| compound | space group | case | method | result |
|---|---|---|---|---|
| LaScO2Se | Cmcm | +2.4% uniaxial strain along [100] | HSE06 | d_max from La to its first coordination shell 2.411 Å; average Poisson strain -0.551 % |
| Bi6 Ce2 La1 Sn3 | C2/m, No. 12 | +2% [010] uniaxial strain | r²SCAN | d_max from La to its first coordination shell 3.618 Å; average Poisson strain -0.680 % |
| Ir3 La4 Zn1 | Pmm2, No. 25 | - | r²SCAN | d_max from La to its first coordination shell 3.409 Å |
| Ba2 La2 O5 | P21/c, No. 14 | ε_biax = -0.75% in the (001) plane | r²SCAN | d_max from La to its first coordination shell 2.603 Å; strain perpendicular to the (001) plane 0.643 % |
| Co2 Cu1 Fe1 Ge8 La4 | Cm, No. 8 | ε_biax = -3% in the (001) plane | r²SCAN | d_max from La to its first coordination shell 3.771 Å; strain perpendicular to the (001) plane 2.398 % |
| Cu2 La3 Sn4 | C2/m, No. 12 | ε_biax = -2% in the (100) plane | r²SCAN | d_max from La to its first coordination shell 3.700 Å; strain perpendicular to the (100) plane 1.736 % |
| Ir1 La1 Pd1 | Imma, No. 74 | ε_biax = +1.5% in the (001) plane | r²SCAN | d_max from La to its first coordination shell 3.413 Å; strain perpendicular to the (001) plane -2.035 % |
| La2 Li1 Nb1 O6 | P21/c, No. 14 | ε_biax = +2.4% in the (001) plane | HSE06 | d_max from La to its first coordination shell 2.760 Å; strain perpendicular to the (001) plane -2.225 % |